DFT results

| Formula | Space group | Functional | Remark | Formation energy [eV per atom] |
|---|---|---|---|---|
| CdSbP | I212121, no. 24 | SCAN | doubtful: it includes the strain energy of another functional's geometry | -0.02 |
| Cd3Mg3S5Te | P3m1, no. 156 | PBEsol | - | -0.95 |
| Zr2TiC | P-6m2 | r²SCAN+SOC | - | -0.51 |
| Sn2Pb2CGe3 | Pmm2, no. 25 | r2SCAN | - | 0.50 |
| BaPtGe3 | I4mm, no. 107 | r²SCAN+SOC | - | -0.67 |
| InAl5P6 | C222, no. 21 | PBEsol | - | -0.51 |
| NbZr2CN2 | Imm2 | LDA | doubtful: it includes the strain energy of another functional's geometry | -1.75 |
| AlNb2Ru3 | P4/mmm, no. 123 | HSE06 | - | -0.65 |
| TiMo5IrAg | Pmm2, no. 25 | PET-MAD-S 1.6 (machine-learned potential) | - | 0.06 |
| La2GaAl2Ge | P-6m2, no. 187 | SevenNet-0 (machine-learned potential) | - | -0.66 |
| SnGe4C7 | P3m1, no. 156 | PET-OMat-S (machine-learned potential) | - | 0.75 |
| CsK2TlCl4 | P2/m, no. 10 | PET-OMat-S (machine-learned potential) | - | -1.86 |
| Li6Ag2B | Fm-3m, no. 225 | BEEF-vdW | - | 0.14 |
| HfTa3Nb4 | P4/mmm | WC | doubtful: it includes the strain energy of another functional's geometry | 0.04 |
| AgGaSSe | I212121, no. 24 | PET-OMat-S (machine-learned potential) | - | -0.48 |
| RbLiCdS2 | I-4m2 | PBEsol | - | -1.07 |